Computed values

harmonic transition-state theory on RPBE//rev-vdW-DF2 run on reaction Al(hfac)Cl2* → AlCl2* + hfac* on Al/Cu-terminated η2-CuAl(001) (axes b < c < a), hfac: hexafluoroacetylacetonate finished: log10(kf/s⁻¹) at 200 °C = 1.5, log10(kf/s⁻¹) at 300 °C = 3.7, log10(kf/s⁻¹) at 400 °C = 5.2, 300 °C reverse rate constant per site at unit coverages, log10(k/s⁻¹) = 7.7, log10 of the reactive sticking probability at 300 °C = -6.0
DFT (r2SCAN) run on baddeleyite-type HfO2, fluorine-lanthanum pair (FO–LaHf), charge -2, on the O site with 3 Hf at 2.04 to 2.14 Å, atom: Hf with 1 F at 2.07 Å and 6 O at 2.11 to 2.29 Å, 2.1 Å from the defect finished: ground-state Bader charge of Hf = 2.17 e, Bader charge difference Δq of Hf (defective minus pristine crystal) = -0.48 e